DFT results

r²SCAN run on IGZO (No. 10), Zn_Ga center, Ga and Zn ordered in rows, charge -1, atom: Zn with 5 O at 1.98 to 2.33 Å, part of the defect finished: ground-state Bader charge of Zn = 1.33 e, Δq_Bader(Zn) relative to the pristine bulk = 0.00 e
r²SCAN run on wurtzite zinc(II) oxide (No. 186), F_O center, charge +1 finished: mean Bader charge on 4 Zn atoms at 2.2 Å from the defect centre = 1.28 e, mean Bader charge on 11 O atoms at 3.2 Å from the defect centre = -1.27 e